compound  case  functional  remark  quadrupole coupling C_Q of ¹⁷O [MHz]
amorphous In-Ga oxide (In:Ga = 1:5)  O atom (bonded to 3 Ga; 3.41 Å from the defect) at interstitial H (charge -1; as a hydroxyl; nearest metals Ga at 2.3 Å, Ga at 2.5 Å, Ga at 2.6 Å, Ga at 2.7 Å and Ga at 2.7 Å)  HSE06 on r²SCAN geometries  such values missed their lab check; a learned potential made the glass; metals trap two of the electrons, and in HSE06 such forms are almost never as stable as charge +1; includes a lasting rearrangement of the glass  5.33